Simulation summary

Calculations on Ga incorporated on the C sublattice (Ga_C) in orthorhombic Si2CN4 in Aea2, orthorhombic with DFT-HSE06 (remark: this charge state isn't settled) yield a nearest-neighbour Ga–N distance, charge state +2 of 1.85 Å, a magnitude of the Ga displacement from its lattice site for defect charge +2 of 1.86 Å, a nearest-neighbour Ga–N distance, charge state +1 of 1.77 Å, a magnitude of the Ga displacement from its lattice site for defect charge +1 of 0.99 Å, a nearest-neighbour Ga–N distance, charge state 0 of 1.67 Å and a magnitude of the Ga displacement from its lattice site for defect charge 0 of 0.19 Å.